r2SCAN run on cubic yttrium(III) oxide (Ia3̄), missing Y atom neighboring La on the Y site, at the energy minimum of the migration path (remark: a rival form or path lies close; not checked against measurements) finished: minimum principal component of the elastic dipole tensor, charge state -3, Fermi level at the valence band maximum (positive for expansion) = 14.2 eV, median eigenvalue of P_ij for q = -3 and E_F = E_v (positive = lattice expansion) = 19.2 eV, P_max(q = -3, E_F = E_VBM), largest eigenvalue of the elastic dipole tensor (positive = expansion) = 27.4 eV
ωB97M-V/SMD//B3LYP-D4 run on the aqueous cleavage of the Mo-O bond of MoO2(OH)-OMoO2OH (a cluster model of MoO3) by OH⁻, 2 further explicit waters, etchant at 1 mol/L, hydrolysis (remark: this method missed its lab check; the metal has fewer neighbors than in many solids, so may react far more easily than its film; the metal may hold too few waters; ωB97M-V's barriers on metals are below measured ones; forms with a further bridge, which can be much lower, were left out) finished: in vacuo electronic energy contribution to the free energy of activation at 25 °C = 33.3 kJ mol⁻¹, implicit solvation term in ΔG‡ (25 °C) = 2.6 kJ mol⁻¹, contribution of the zero-point energy change to the free energy of activation at 25 °C = -8.8 kJ mol⁻¹, thermal enthalpy component of the free energy barrier at 25 °C = 1.1 kJ mol⁻¹, entropy term (-TΔS) of the free energy barrier at 25 °C = -2.5 kJ mol⁻¹
rev-vdW-DF2 run on CH₂CHCH(ads) → CHCHCH(ads) + H(ads) on Al/Cu-terminated η2-CuAl(001) in the b < c < a axis setting (remark: this method missed its lab check) finished: reaction barrier measured from the adsorbed reactant = 1.12 eV
rev-vdW-DF2 run on reaction Ni(CH2CHCH2)(Cp)* → Ni(Cp)* + CH2CHCH2* on Ni/Si-terminated NiSi(111) precovered with 2.6 H per nm², A = 1.16 nm² (remark: this method missed its lab check on clean surfaces' barriers; the layer rearranges into a higher form than its reference, and a lower one may exist; the barrier may be too high, as the path starts above the reactants' lowest state) finished: reaction barrier measured from the adsorbed reactant = 0.88 eV
HSE06 run on gallium(III) arsenide, Te on the As site neighboring O on the As site, charge +1, spin 1/2, about C1 symmetry, nucleus: Ga with 1 O at 1.97 Å, 2 As at 2.44 to 2.48 Å and 1 Te at 2.74 Å, 3.84 Å from the atom with the most spin (remark: this charge is never the stable one; the isotropic part lacks core polarization) finished: smallest-magnitude principal value of the ⁶⁹Ga hyperfine tensor = 118 MHz, middle principal value of A(⁶⁹Ga) by magnitude = 119 MHz, ⁶⁹Ga A-tensor eigenvalue of largest magnitude = 129 MHz
LAK with a full core hole on r2SCAN geometries run on amorphous multicomponent oxide with In, Ga and Zn cations in a mole ratio of 3:2:1, O atom (neighbours Ga at 1.87 Å (which has 4 O), Zn at 1.95 Å (4 O), In at 2.07 Å (4 O); 3.2 Å from the defect) at an O vacancy (charge +2; the missing O was bonded to 1 In and 2 Ga; nearest metals In at 1.9 Å, Ga at 2.2 Å, Ga at 2.7 Å, Ga at 3.4 Å and Ga at 3.5 Å), broadening = 1 eV, energy calibrated to expt. ZnO peak (remark: such values missed their lab check; a learned potential made the glass; includes a lasting rearrangement of the glass) finished: oxygen K-edge photoabsorption onset (defined by σ reaching 0.25 Mb) = 532.27 eV, O K-edge XAS centroid (528–548 eV) = 538.37 eV, energy position of peak 1 of 2 in the O K-edge X-ray absorption near-edge structure = 534.0 eV, energy position of oxygen K-edge XANES peak 2 of 2 = 544.7 eV
a mean-field microkinetic model on RPBE//rev-vdW-DF2 (worse than guessing on published processes) run on thermal ZrF₄/Al(CH₃)₂Cl/H₂ ALD process for ZrAl₃ on the Al-terminated (110) face of D0₂₃-type ZrAl₃, doses: 10 Pa for 2 s then 100 Pa for 10 s then 100 Pa for 10 s, with 5 s purges (remark: this model missed its lab check; saturation is unsure, as dense layers rebuild the surface; the cycles deposit an excess of the co-reactant's metal, with solid C favoured; the co-reactant alone keeps depositing its own metal) finished: net growth per cycle of aluminum at a deposition temperature of 400 °C = 130 atoms/nm², net growth per cycle of zirconium at a deposition temperature of 400 °C = 0.00 atoms/nm²
HSE06 run on rutile germanium oxide, Si on the Ge site neighboring As on the Ge site, charge 0, spin 1/2, about C2v symmetry, nucleus: O with 2 Ge at 1.87 to 1.90 Å and 1 As at 1.95 Å, 1.95 Å from the atom with the most spin, mean of 2 alike (remark: this charge is never the stable one) finished: oxygen-17 hyperfine interaction tensor eigenvalue closest to zero = -88.6 MHz, ¹⁷O A-tensor eigenvalue of intermediate magnitude = -89.0 MHz, ¹⁷O principal hyperfine coupling constant (largest in magnitude) = -137 MHz, core contribution to the ¹⁷O Fermi contact term = 11.6 MHz
r2SCAN on HSE06 geometries run on monoclinic HfO2 (P21/c), W on Hf's site next to a vacancy of O, charge 0, spin 1, on the O site with 4 Hf at a mean 2.20 Å, about C1 symmetry, nucleus: Hf with 6 O at 2.01 to 2.27 Å, 3.32 Å from the atom with the most spin (remark: hardly checked against measurements for such a metal; the isotropic part lacks core polarization) finished: Hf-177 isotropic HFCC = -9.82 MHz, dipolar ¹⁷⁷Hf hyperfine coupling constant T (A∥ = a_iso + 2T) = -0.79 MHz
HSE06 run on 2H-tungsten(IV) selenide, O on the Se site neighboring N on the Se site, 2H, expt. lattice, q = -1, defect point group C_3v finished: interatomic distance d_N–W from the defect N, averaged over 3 adjacent W atoms = 2.011 Å, interatomic distance d_O–W from the defect O, averaged over 3 adjacent W atoms = 2.077 Å
LDA on r2SCAN+rVV10 geometries run on free-standing TiO₂ in the rutile structure (P42/mnm, (110) slab, thickness = 6 cation layers), 2×1 cell, bare, 2 Lu and 1 V_O per 38 Å² cell with Lu substituted for Ti, dopants in the outermost cation layer (remark: not checked against measurements) finished: solution energy (taking up bixbyite Lu2O3 and giving off rutile TiO2) = 0.551 eV per Lu, Δ(E_vac,near − E_vac,far) on doping (faces near to and far from the dopants) = -0.52 eV
RPBE//rev-vdW-DF2 run on cyclo[C(CH₃)(SiCl₂)CHCHCHCH]* → (MeCp)* + SiCl₂* on the Si-terminated HfSi(210) surface (axes b < c < a) finished: reaction barrier measured from the adsorbed reactant = 0.14 eV
HISS run on missing oxygen atom with 2 added hydrogen atoms near the interface of o-HfO₂(100) on a-SiO₂, depth into orthorhombic HfO₂ from interface 1: 0.3 Å (remark: one site in one model; the same calculation in HSE06 missed its lab check) finished: ε(+2/0) above the valence band of orthorhombic-phase HfO₂ = 4.46 eV
LAK on r2SCAN geometries run on amorphous multicomponent oxide with In, Ga and Zn cations in a mole ratio of 3:1:2, Ga atom (bonded to 4 O; 3.88 Å from the defect) at an O vacancy (charge 0; the missing O was bonded to 4 In; nearest metals In at 2.0 Å, In at 2.1 Å, In at 2.2 Å, In at 2.6 Å and Ga at 3.5 Å) (remark: such values missed their lab check; a learned potential made the glass; includes a lasting rearrangement of the glass) finished: NQCC C_Q for Ga-71 = 12.0 MHz
r2SCAN+rVV10 run on oxygen vacancy near the a-Al₂O₃/a-SiO₂ interface, 5.2 Å into the amorphous Al2O3 from interface 1, total charge 0, reaction: among the atoms of the O vacancy + H2, a step that breaks Al-O, Al-H, Al-H, Al-O, Al-H and Al-O and forms Al-O, Al-O, Al-O and Al-H (remark: one path at one site in one model; a more direct path may be much lower; more than one step, with one saddle converged; not checked against measurements) finished: forward energy barrier = 0.97 eV
ωB97M(2) with measured sublimation enthalpies and rev-vdW-DF2's formation energy of the solid run on reaction 2 Al(CH3CH(CH2)CH3)3(g) + Cu(acac)2(g) → CuAl2(s) + 3/2 CH3CHCHC(CH3)O(g) + 6 CH3C(CH2)CH3(g) + 5/2 CO(g) + 4 H2(g), acac: acetylacetonate (remark: the same calculation in ωB97M-V missed its lab check) finished: enthalpy change of the reaction at 298 K = 5.54 eV
ωB97M-V/SMD//B3LYP-D4 run on Ge–O bond cleavage in Ge(OGeH₃)₂(OH)-OGeH₃ (a cluster model of GeO₂) by HF in aqueous solution, plus 3 explicit H2O, etchant conc. 1 M, proceeding associatively (remark: this method missed its lab check) finished: free energy of the pre-reaction complex with respect to the isolated reactants at 25 °C = 14.8 kJ mol⁻¹, Gibbs free energy of the first transition state (Ge-F bond formation) relative to the separated reactants at 25 °C = 45.7 kJ mol⁻¹, Gibbs free energy of the first intermediate (adduct) relative to the separated reactants at 25 °C = 24.6 kJ mol⁻¹, Gibbs free energy change from the isolated reactants to the second transition state (hydrogen transfer) at 25 °C = 28.5 kJ mol⁻¹, ΔG of the second intermediate vs. separated reactants (adduct, 25 °C) = 7.7 kJ mol⁻¹, G_rel of the 3rd intermediate (adduct, T = 25 °C, zero at isolated reactants) = 10.5 kJ mol⁻¹
r2SCAN ΔSCF on r2SCAN+rVV10 geometries run on hydroxylated rutile SnO₂(110) with terminal OH groups at 4.7 per nm² and bridging OH groups at 4.7 per nm², surface Sn atom (bonded to 5 O, and to O of the adsorbate; 1.9 Å below the adsorbate-free surface's top heavy atom) beside the adsorbed product of the step OH* + HCOOH → O2CH* + H2O, surface coverage 0.78 nm⁻² (remark: its lab check passed, but had no case like this; the product may have lower forms) finished: Sn 3d5/2 core-level shift with respect to the substrate line = 0.28 eV, initial-state part of BE(Sn 3d5/2) − BE(substrate Sn 3d5/2) = 0.14 eV, Sn 3d5/2 final-state shift vs. the substrate line = 0.14 eV
harmonic transition-state theory on r2SCAN+rVV10//rev-vdW-DF2 run on reaction Ni(dmap)2* → Ni(CH3N(CH3)CH2C(CH3)O)(dmap)* + H* on Al/Ni-terminated NiAl(110) precovered with 2.4 CH3 per nm², 1.64 nm² cell, dmap: 1-dimethylamino-2-propoxide (remark: the same calculation in rev-vdW-DF2 missed its lab check on clean surfaces' barriers; any barrier to entering the layer is left out; may be too fast, as any rise to the separated fragments isn't counted) finished: log10 of the reactive uptake coefficient at 300 °C, excluding site blocking by the layer = 0.0
r2SCAN run on α-aluminium oxide (R3̄c), Ni interstitial defect, total spin moment of 1 μB in the -1 charge state and 0 μB in the -2 charge state (remark: one charge is never the lowest (negative U); one vibration describes it poorly; from an extrapolated curve; such barriers missed their lab check, and real ones can be far lower) finished: electron capture barrier from Marcus theory (initial charge state -1) = 0.08 eV, ΔE_b for h⁺ capture (Marcus), initial charge state -2 = 2.37 eV
optB88-vdW//rev-vdW-DF2 run on reaction Ir(MeCp)(chd)(g) + 6 HCOOH(g) → Ir(s) + C6H6(g) + 12 CO(g) + 21/2 H2(g), chd: 1,3-cyclohexadiene (remark: this method missed its lab check, putting depositions too far uphill) finished: E_elec(products) − E_elec(reactants) = 12.84 eV, Gibbs free energy change at 200 °C for gaseous reactants and products each at 1 bar = -0.81 eV, Gibbs free energy change at 300 °C for gaseous reactants and products each at 1 bar = -3.09 eV, Gibbs free energy change at 400 °C for gaseous reactants and products each at 1 bar = -5.38 eV
LAK with a full core hole on r2SCAN geometries run on amorphous multicomponent oxide with In, Ga and Zn cations in a mole ratio of 10:1:1, random O atom, undefected (remark: such values missed their lab check; a learned potential made the glass) finished: site-averaged O K-edge NEXAFS centroid for the 6 atoms with a first coordination shell of 3 In and 1 Zn (528–548 eV window, 1 eV broadening, calibrated to the experimental peak position of ZnO) = 538.27 eV, O K-edge XAS centroid (528–548 eV, 1 eV broadening, calibrated to the measured ZnO peak, averaged over the 19 O sites bonded to 4 In) = 538.22 eV
r2SCAN molecular dynamics run on hexagonal gallium(III) nitride (P6₃mc), knocked-on nitrogen atom, wurtzite-type, 192-atom supercell at 0 K, one trajectory, recoil atom 4-fold coordinated by Ga, launched with 20.6 eV along [0.19 0.81 -1 0.17], 14° from head-on with a bonding partner, Ga atom 1.9 Å along the launch line and 0.5 Å off it (remark: an atom ends near the limit at which its site counts as vacant) finished: final N_vac(Ga) = 0.00, final N_vac(N) = 1
PBEsol run on zinc(II) selenide, Sb on the Se site, in the q = -1 charge state finished: Sb self-force constant (same in all directions) = 11.7 eV/Å²
PBEsol run on Mn adatom at a close-packed Rh(100) step finished: step attachment energy at the ascending step edge, relative to the terrace (negative if bound to the step) = -0.444 eV
HSE06 (relaxed in HSE06) run on H_i defect in amorphous In-W-Zn oxide, cation ratio In:W:Zn = 3:1:2 (remark: a learned potential made the glass; not checked against measurements; leaves out levels buried in the valence band) finished: standard deviation over sites of the occupied Kohn-Sham defect level, charge -1, hydroxyl beside two trapped electrons = 0.32 eV
r2SCAN + one-dimensional multiphonon theory with HSE06 coupling run on zinc-blende GaSb (F-43m), O on Sb's site, net spin 1 μB at charge 0 and 0 μB at charge -1, in a metastable form at charge -1 (remark: one charge is never the lowest (negative U); such values missed their lab check badly, and real capture can be far faster) finished: direct multiphonon electron capture cross-section at 300 K, charge state 0 = 4.3e-14 cm²
HSE06 run on N substituting for O near the a-HfO₂/a-InGa₃Zn₂O₈ interface, distance to interface 1 = 5.5 Å, in a-HfO₂, Hf coordination number 4 (remark: one site in one model) finished: total spin moment in charge state +4 = 1 Bohr magnetons, shortest bond length of the N atom, to O, charge state +4 = 1.285 Å, intrinsic atomic orbital (IAO) partial charge of N in charge state +4 = 0.10 e, largest atomic Hirshfeld spin population, on N, charge state +4 = 0.49 Bohr magnetons
HSE06 + one-dimensional multiphonon theory run on aluminium nitride, As on the N site, total spin moment of 1 μB in the +1 charge state and 0 μB in the 0 charge state (remark: from an extrapolated curve; such values missed their lab check badly, and real capture can be far faster) finished: direct multiphonon-emission cross section for valence-band hole capture at 300 K, q = 0 = 3.2e-15 cm², direct multiphonon-emission cross section for valence-band hole capture at 150 K, q = 0 = 3.6e-15 cm², direct multiphonon-emission cross section for valence-band hole capture at 450 K, q = 0 = 3.4e-15 cm², C_p (300 K, direct multiphonon capture, defect charge q = 0 before capture) = 2.9e-08 cm³/s, local Arrhenius activation energy of the cross-section for capturing a hole at charge 0, near 300 K = 0.00 eV
r2SCAN run on diffusion of Al along the boundary of a Σ7 (321)[1̄11] symmetric tilt bicrystal of fcc Cu (remark: this method missed its lab check) finished: segregation energy, E_seg, with respect to the most stable bulk site in Cu (negative for attraction) = -0.13 eV
rev-vdW-DF2 run on SnSSe (Se-Sn-S from the bottom) on SnS₂ bilayer with the SnS₂ layer on AbC and the SnSSe layer on CbA sites, stacking listed bottom to top, anions in uppercase, layers strained to a common in-plane lattice constant (remark: not checked against measurements) finished: potential step ΔV (upper minus lower vacuum) = -350.7 mV
r2SCAN run on hexagonal indium(III) nitride (P6₃mc), B4 structure, tensile axis ∥ [0001], uniaxial stress state finished: minimum eigenvalue of the acoustic tensor at 15% tensile strain = 25.8 GPa